Simulation summary

Crystal & Space group & Functional & Result \\
\hline
tetragonal ScAg₂Sn & P4/mmm, tetragonal & DFT (r2SCAN) & closest Ag–Ag contact distance 3.00 Å; minimum Sc–Sn interatomic distance 3.00 Å \\
monoclinic C₇H₉N₃S & P2₁/c, monoclinic & r²SCAN+SOC & spin splitting of the valence band 0.00 meV; valence-band spin-splitting coefficient α 0.00 eV Å; conduction band spin-splitting energy 0.00 meV; linear spin-splitting coefficient of the conduction band 0.00 eV Å \\